{"compound": "Co3Sb4O6F6", "space_group": "R3", "method": "r2SCAN+U", "in-plane (ab) electron effective mass [m₀]": 0.60, "c-axis electron effective mass [m₀]": 0.60}
{"compound": "BaSrSiSe4", "space_group": "No. 11", "method": "r2SCAN+rVV10", "effective electron mass at 8° to the c direction [m₀]": 0.47, "electron effective mass along b [m₀]": 1.6, "effective mass of electrons at an angle of 8° to the normal of the (100) plane [m₀]": 2.0}
{"compound": "C13H18ClNO2", "space_group": "No. 2", "method": "r2SCAN+rVV10", "conduction-band effective mass at 12° from the a axis [m₀]": 2.4, "effective electron mass at 12° to the c direction [m₀]": 8.2}
{"compound": "Rb2HoPuTe4", "space_group": "No. 10", "method": "r2SCAN+rVV10", "electron effective mass along b [m₀]": 5.0, "conduction-band effective mass at 6° from the a axis [m₀]": 23}
{"compound": "C4H8CuF2N2O2", "space_group": "No. 14", "method": "r2SCAN+rVV10", "effective mass of electrons at an angle of 18° to the normal of the ab plane [m₀]": 39}
{"compound": "Cs2MgZnP2", "space_group": "No. 72", "method": "r2SCAN+rVV10", "electron mass parallel to the a-axis [m₀]": 0.29, "c-axis electron effective mass [m₀]": 0.30, "electron effective mass along b [m₀]": 1.1}
{"compound": "ErCu(TeO3)2Br", "space_group": "No. 14", "method": "r²SCAN", "electron mass parallel to the a-axis [m₀]": 25}
{"compound": "ZnAlVO4", "space_group": "No. 74", "method": "r2SCAN+U", "electron effective mass along b [m₀]": 2.4, "electron mass parallel to the a-axis [m₀]": 4.7}
{"compound": "KSn2Se4", "space_group": "Cm", "method": "r2SCAN+rVV10", "effective mass of electrons at an angle of 2° to the normal of the ab plane [m₀]": 0.57, "electron effective mass along b [m₀]": 0.75, "conduction-band effective mass at 2° from the a axis [m₀]": 0.86}
{"compound": "FrLa(CO3)2", "space_group": "No. 15", "method": "r²SCAN", "effective mass of electrons at an angle of 5° to the normal of the (100) plane [m₀]": 1.5, "electron effective mass along b [m₀]": 3.7, "effective electron mass at 5° to the c direction [m₀]": 4.0}
{"compound": "LaAuTe2", "space_group": "No. 6", "method": "r2SCAN+rVV10", "electron mass parallel to the a-axis [m₀]": 0.33, "electron effective mass along b [m₀]": 0.33, "conduction-band effective mass normal to the (001) plane [m₀]": 7.8}
{"compound": "InAs3O9", "space_group": "No. 9", "method": "r²SCAN", "electron effective mass along b [m₀]": 0.47, "conduction-band effective mass at 14° from the a axis [m₀]": 0.48, "effective mass of electrons at an angle of 14° to the normal of the ab plane [m₀]": 0.51}
{"compound": "C9H10ClNO3S", "space_group": "P-1", "method": "r2SCAN+rVV10", "effective mass mn* for electrons 16° away from [011] [m₀]": 2.5, "effective mass mn* for electrons 4° away from [01−1] [m₀]": 4.9}
{"compound": "CuInSiS4", "space_group": "No. 82", "method": "r²SCAN", "in-plane (ab) electron effective mass [m₀]": 0.27, "c-axis electron effective mass [m₀]": 0.47}
{"compound": "C21H44LiN3Si2", "space_group": "P1", "method": "r2SCAN+rVV10", "effective mass of electrons at an angle of 16° to the crystallographic b axis [m₀]": 0.78, "conduction-band effective mass at 8° from the a axis [m₀]": 0.95, "conduction-band effective mass normal to the (001) plane [m₀]": 2.8}
{"compound": "K3GdGe3O8(OH)2", "space_group": "No. 62", "method": "r²SCAN", "electron effective mass along b [m₀]": 0.48, "electron mass parallel to the a-axis [m₀]": 0.48, "c-axis electron effective mass [m₀]": 0.49}
{"compound": "RbAg2VO4", "space_group": "No. 121", "method": "r²SCAN", "in-plane (ab) electron effective mass [m₀]": 0.99, "c-axis electron effective mass [m₀]": 0.91}
{"compound": "C8H8N2O4", "space_group": "No. 2", "method": "r2SCAN+rVV10", "effective mass mn* for electrons 19° away from [101] [m₀]": 1.7, "effective mass of electrons at an angle of 11° to the crystallographic b axis [m₀]": 2.1, "effective mass mn* for electrons 20° away from [10−1] [m₀]": 36}
{"compound": "C4H6CoN14", "space_group": "No. 2", "method": "r2SCAN+rVV10", "effective electron mass m*e (∥ [101]) [m₀]": 4.1}
{"compound": "CaNiOTe", "space_group": "No. 11", "method": "r²SCAN", "electron mass parallel to the a-axis [m₀]": 0.76, "electron effective mass along b [m₀]": 0.91}
{"compound": "SrCaW2O8", "space_group": "No. 119", "method": "r²SCAN", "in-plane (ab) electron effective mass [m₀]": 1.3, "c-axis electron effective mass [m₀]": 1.1}
{"compound": "BeICl", "space_group": "C2/m", "method": "r2SCAN+rVV10", "effective mass of electrons at an angle of 12° to the normal of the ab plane [m₀]": 0.70, "electron effective mass along b [m₀]": 0.73, "conduction-band effective mass at 12° from the a axis [m₀]": 2.8}
{"compound": "Rb3SrNi2F9", "space_group": "No. 164", "method": "r2SCAN+U", "in-plane (ab) electron effective mass [m₀]": 17}
{"compound": "chalcostibite copper antimony disulphide", "space_group": "No. 62", "method": "r2SCAN+rVV10", "electron mass parallel to the a-axis [m₀]": 0.49, "electron effective mass along b [m₀]": 0.55, "c-axis electron effective mass [m₀]": 0.91}